First-principles data

TiSi2 [Fddd], In on Si's site by RPBE on r²SCAN geometries (remark: not checked against measurements) → In impurity formation energy, referenced to bulk In and bulk Si 1.89 eV
Cl-terminated Si(100)-(2×1) (one Cl per dimer atom), O atom (in CH2O2; bonded to C, and to Si of the surface) of reacted HCOOH (inserted into a surface Si-Si bond), θ = 0.85 nm⁻² by r²SCAN on r²SCAN+rVV10 geometries (remark: other products may be lower) → Bader charge on O in the ground state -1.39 e, O Bader charge (core-hole state, incl. hole charge) -0.82 e, adsorbate's uptake of Bader electrons in response to core ionisation (overstates the charge transfer) 0.34
α-cristobalite SiO2(101) with a surface Cl concentration of 4.9 × 10¹⁴ atoms/cm², etch step (*O)3SiCl + HF(g) + H2O(g) → (*O)3SiF + HCl(g) + H2O(g) (HF replacing Cl, with H2O as the proton's relay), in-plane cell area of 1.63 nm² by HSE06-D3(BJ)//r²SCAN+rVV10 with a CCSD(T) cluster correction (remark: not checked against measurements) → energy of co-adsorption of both molecules prior to reaction (exothermic negative) -0.64 eV, energy of the separated products relative to the separated reactants -0.53 eV, reaction energy from separated reactants to adsorbed products -1.01 eV, energy change on desorption of both gaseous product molecules 0.48 eV
NH3* → NH2* + H* on the Al-terminated Al3Ta(110) surface by r²SCAN+rVV10//rev-vdW-DF2 (remark: not checked against measurements) → reaction energy at infinite separation of the adsorbed species -0.25 eV
a-InGaZnO (In:Ga:Zn = 3:1:2), 16 O atoms (those within 4 Å of the defect) at an O vacancy holding two H (charge 0; as two H on metals; the missing O was bonded to 4 In; nearest metals In at 1.9 Å, In at 2.2 Å, In at 2.4 Å, In at 2.4 Å and Ga at 3.4 Å) by DFT (r2SCAN) (remark: not checked against measurements; a learned potential made the glass) → average initial-state O 1s core-level binding energy shift relative to the same atoms in the defect-free structure 0.02 eV
cleavage of adsorbed cyclo[CH(SiI3)CHCHCHCH] into adsorbed cyclopentadienyl and adsorbed SiI3 on the Si-terminated CoSi2(111) surface by RPBE//rev-vdW-DF2 (remark: the reactant is unbound in this method, so this means little) → activation energy from the adsorbed reactant 1.09 eV
4H-SiC [P63mc], interstitial Ti by hybrid DFT (HSE06) (remark: a lower state may be missing; less sure for a partly filled d or f shell; a charge may not be stable; the host's gap may be too narrow; this method missed its lab check) → (4+/3+) defect level above the top of the valence band 0.22 eV, (4+/3+) defect level below the bottom of the conduction band 2.92 eV
bare (0001)-oriented β-Si3N4 surface, C atom (bonded to 3 H and Al) of intact adsorbed AlMe2Cl, θ = 0.67 nm⁻² by HSE06 ΔSCF on r²SCAN+rVV10 geometries (remark: its lab check passed, but had no case like this; the surface is metastable, as it has a lower form; at best metastable, as a reacted form is lower) → C 1s binding energy (referenced to the vacuum level of the adsorbate-free surface, calibrated to one measured line) 290.19 eV
gaseous SbF2Cl⁻, doublet, anion of: chlorodifluoroantimony by ωB97X-D3(BJ) → net Hirshfeld spin population at the Cl site 0.05
amorphous Al2O3 with 7.2 F per nm², N atom (bonded to 2 H and N, and to Al of the surface) of intact adsorbed N2H4, coverage 0.90 per nm² by PBEsol ΔSCF on r²SCAN+rVV10 geometries (remark: not checked against measurements; one small patch, and a learned potential made the glass; the surface is metastable, as it has a lower form) → N 1s core-level shift (CLS) from the line of N with bonds to 2 H and to N in gas-phase N2H4 2.29 eV
Cu self-diffusion along the coincidence interface of Cu(111) with two sheets of 2H-MoS2, 19:12 supercell match, relative rotation 6.6°, with the strain (-0.2% and -0.2%) applied to MoS2 by rev-vdW-DF2 (remark: the same calculation in r2SCAN missed its lab check; an idealized interface) → activation energy for Cu vacancy migration along [-101] 0.73 eV, activation energy for Cu vacancy migration along [1-21] 0.73 eV, energy barrier for migration of copper self-interstitials parallel to [-101] 0.90 eV, energy barrier for migration of copper self-interstitials parallel to [1-21] 0.90 eV
bare (100) face of TiN, bis(cyclopentadienyl)ruthenium adsorbed on a full inhibitor layer of ethanol (bound by EtOH → C2H5O* + ½ H2; 6.7 per nm²), less one molecule per cell,, supercell area of 1.78 nm² by transition-state theory on r²SCAN+rVV10 (remark: not checked against measurements; its electronic state is in doubt; with estimated vibrations) → Arrhenius Ea for molecular desorption at 250 °C 0.65 eV, log10 of the prefactor of molecular desorption in s⁻¹ at 250 °C 16.3, log10(k_des/s⁻¹) for molecular desorption at 150 °C 8.6, log10(k_des/s⁻¹) for molecular desorption at 250 °C 10.1, log10(k_des/s⁻¹) for molecular desorption at 350 °C 11.1
W-O bond breaking by Cl⁻(aq) in WO3 modeled as a WO2(OH)-OWO2OH cluster, with 3 extra explicit water molecules and 1 M etchant, route where the new group first attaches to the metal by LC-ωPBE-D3(BJ)/SMD//B3LYP-D4 (remark: this method missed its lab check; includes the metal's uptake of water; the metal may hold too few waters; forms with a further bridge, which can be much lower, were left out) → free energy of the product complex with respect to the isolated reactants at 25 °C 0.7 kJ/mol
SiBCN (amorphous, 8 at% H, model formula Si28B24N54C8H10), reaction Si-N + HF → Si-F + H-N of one molecule with one Si-N bond, for the bond that gave the lowest TS in the search by r²SCAN on r²SCAN+rVV10 geometries (remark: barely checked against measurements; the glass is a bond-switching model; this glass's gap and easiest reactions may be those of defects; probably about 0.2 eV too low, to judge by coupled cluster on molecules; the molecule may have easier ways to react; the attacked bond doesn't fully break) → activation barrier ΔE‡ referenced to the molecule's most stable precursor state at the bond 0.17 eV
rhombohedral LiNbO3 [No. 161], LiNbO3 structure, sheared on the (0001) plane in the [1-100] direction, all other stresses zero by HSE06 on r²SCAN geometries (remark: the same calculation in r2SCAN missed its lab check) → theoretical shear strength estimated at the r2SCAN peak-stress strain 5.09 GPa
first transition state in the aqueous cleavage of the Si-N bond of Si(OPO(OH)2)(OH)2-NHSiH3 (a cluster model of nitride in phosphoric acid) by water, 3 further explicit waters, in pure water, associative path; at this point: Si-O forms by B3LYP-D4/C-PCM → d(Si–N) for the bond to the leaving group 1.870 Å, imaginary frequency (absolute value) 108 cm-1, silicon–oxygen separation along the forming bond 2.288 Å, attack angle relative to the bond to the leaving group 174 degrees